Computed values

At the GGA-PBEsol level, the (001) facet of rutile hafnium oxide (6.4 Å thick layer) shows an average nearest-neighbor distance of 1.954 Å, an extent of the slab's atomic coordinates along the surface normal of 4.963 Å and a minimum interatomic distance of 1.931 Å.